Computed values

Task: estimate the r2SCAN+rVV10 result for C5H3CuIN3S in P2_1/c, no. 14.
Answer: effective mass of electrons 7.00 m_e

Q: What does r²SCAN give for TiLaF7 in P2_1/c, no. 14?
A: The effective mass of electrons is 29.00 m_e.

Task: estimate the r²SCAN result for HfH2Te in R3m.
Answer: effective mass of electrons 0.32 m_e

Task: estimate the r2SCAN+U result for AlMnBiO5 in Pbam, no. 55.
Answer: effective mass of electrons 3.40 m_e

Q: What does r2SCAN+U+rVV10 give for InNiTlBr6 in P312, no. 149?
A: The effective mass of electrons is 5.70 m_e.

Task: estimate the r2SCAN+rVV10 result for C15H15N5O4 in P-1, no. 2.
Answer: effective mass of electrons 19.00 m_e

Q: What does r²SCAN give for melilite-type MgCa2Si2O7?
A: The effective mass of electrons is 0.51 m_e.

Task: estimate the r2SCAN+rVV10 result for Ba6AsP2Cl3 in C2/m.
Answer: effective mass of electrons 0.47 m_e

Q: What does r2SCAN+rVV10 give for C11H16N4O5 in P2_1, no. 4?
A: The effective mass of electrons is 6.70 m_e.

Task: estimate the r2SCAN+rVV10 result for CeAgCl6 in C2/m.
Answer: effective mass of electrons 5.90 m_e

Task: estimate the r2SCAN+rVV10 result for K3H2Br3 in C2/m.
Answer: effective mass of electrons 0.67 m_e

Q: What does r²SCAN give for Cd2CN2F2 in C2/m, no. 12?
A: The effective mass of electrons is 0.66 m_e.

Q: What does r2SCAN+rVV10 give for Ba2S3 in I41md?
A: The effective mass of electrons is 0.79 m_e.

Q: What does r²SCAN give for AlNiZrLi in F-43m, no. 216?
A: The effective mass of electrons is 1.10 m_e.

Task: estimate the r²SCAN result for fergusonite LaNbO4 in C2/c.
Answer: effective mass of electrons 1.80 m_e

Task: estimate the r²SCAN result for CoAgIO6 in C2, no. 5.
Answer: effective mass of electrons 2.30 m_e